Calculated properties

When La6CoPt2 in P21/c is calculated with r²SCAN, the electrons per atom (filled shells, Pt 5d) is 8.9 and the band centre from the Fermi level (filled shells, Pt 5d) is -3.58 eV.